DFT results

r2SCAN meta-GGA run on trigonal tantalum niobium nitride (TaNb7N4) in P3m1 finished: electronic density of states near the Fermi level (within about 0.4 eV) = 0.422 states/eV per atom
vdW-DF-C09 run on monoclinic La3Ir3Ga2 intermetallic in P2_1/m, v(La)⁰ center (8-fold site), 32-atom supercell finished: electronic density of states near the Fermi level (within about 0.4 eV) = 0.636 states/eV per atom
r²SCAN+rVV10 run on monoclinic Ru2NiCu intermetallic in P2/m finished: electronic density of states near the Fermi level (within about 0.4 eV) = 1.196 states/eV per atom
rSCAN run on cubic MgZrAuAg intermetallic in F-43m finished: electronic density of states near the Fermi level (within about 0.4 eV) = 0.460 states/eV per atom
WC run on TaNbW2 in Pmmm, neutral Nb vacancy, 32-atom cell finished: electronic density of states near the Fermi level (within about 0.4 eV) = 0.739 states/eV per atom
HSE06 hybrid DFT run on hexagonal titanium vanadium antimonide (Ti6VSb2) in P-62m finished: electronic density of states near the Fermi level (within about 0.4 eV) = 0.696 states/eV per atom
HSE06 hybrid DFT run on monoclinic AlAsB3N3 in Pm finished: electronic density of states near the Fermi level (within about 0.4 eV) = 0.122 states/eV per atom
DFT (PBEsol) run on MAX-phase CGaMo2 finished: electronic density of states near the Fermi level (within about 0.4 eV) = 0.581 states/eV per atom
DFT (PBEsol) run on Ti2S3 in P-31c, neutral Ti vacancy (site 3 of 3), 40-atom cell finished: electronic density of states near the Fermi level (within about 0.4 eV) = 0.553 states/eV per atom
optB88-vdW run on tetragonal W3Mo3Pt2 intermetallic in P4mm finished: electronic density of states near the Fermi level (within about 0.4 eV) = 0.831 states/eV per atom
HSE06 hybrid DFT run on monoclinic GeSi7Ti6Zr2 in Cm, v(Ti)⁰ center (site 4 of 5), 32-atom supercell finished: electronic density of states near the Fermi level (within about 0.4 eV) = 0.329 states/eV per atom
MGGAC run on trigonal Pt3NiAl5 intermetallic in P3m1, Ni(i)⁰ center, 36-atom supercell finished: electronic density of states near the Fermi level (within about 0.4 eV) = 0.504 states/eV per atom
HSE06 hybrid DFT run on cubic WMnFeAl intermetallic in F-43m, v(Al)⁰ center, 32-atom supercell finished: electronic density of states near the Fermi level (within about 0.4 eV) = 0.433 states/eV per atom, DOS spin polarization near EF = -36.95 %, net spin magnetic moment per cell = 39.55 μB, maximum atom-resolved spin moment = 3.487 μB
HSE06 hybrid DFT run on AlB2-type B2Mo, Zr(Mo) center, 25% Zr-doped finished: electronic density of states near the Fermi level (within about 0.4 eV) = 0.312 states/eV per atom
r2SCAN meta-GGA run on Ca3LaY3Te8 in R-3m, neutral Ca vacancy, 30-atom cell finished: electronic density of states near the Fermi level (within about 0.4 eV) = 0.266 states/eV per atom
rev-vdW-DF2 run on ScZr4N4 in I4/m, P substituting for N, 1 in 16 finished: electronic density of states near the Fermi level (within about 0.4 eV) = 0.374 states/eV per atom